formula	symmetry	case	functional	remark	substitution energy E_sub [eV]
CsKPb₂Bi₂	Cm	tin dopant on a bismuth site, 1 out of 12	vdW-DF-cx	doubtful: it includes the strain energy of another functional's geometry	0.1
Au₇In₆Sn₂	R3	zinc dopant on an indium site (11-fold site), 1 out of 12	hybrid DFT (HSE06)	-	-0.2
Ti₃Sn	Pm3̄m	copper dopant on a titanium site, 1 out of 24	PET-OMat-S (machine-learned potential)	-	0.3
Fe3O4	Amm2	B substituting for Fe (site 1 of 2), 1 in 18	DFT-PBEsol	doubtful: it relaxed to a cell whose proportions differ from the given one's by over 8%	-0.1
BaMgLaRuO₆	I4̄	cesium dopant on a barium site, 1 out of 4	DFT-PBEsol	not the ground state	4.6
palmierite-type Ba₃Nb₂O₈	-	cesium dopant on a barium site (4-fold site), 1 out of 6	DFT (r2SCAN)	-	5.8
Ba₂LaTaO₆	R3̄	selenium dopant on an oxygen site, 1 out of 18	hybrid DFT (HSE06)	-	3.3
dititanium carbide (Ti₂C)	I4₁/amd	gallium dopant on a titanium site, 1 out of 16	MS1	doubtful: it includes the strain energy of another functional's geometry	2.1
chalcopyrite silver aluminum selenide	-	tellurium dopant on a selenium site, 1 out of 16	DFT (r2SCAN)	-	0.7
SnGe5SeTe5	P1	Bi substituting for Ge (site 4 of 5), 1 in 10	DFT (r2SCAN)	doubtful: it includes the strain energy of another functional's geometry	0.4
tetradymite-type Sb₂SeTe₂	-	lithium dopant on an antimony site, 1 out of 14	hybrid DFT (HSE06)	doubtful: it includes the strain energy of another functional's geometry	-0.8
Pt2AgCuAl4	Pmm2	Ge substituting for Al (site 4 of 4), 1 in 16	DFT-PBEsol	-	1.0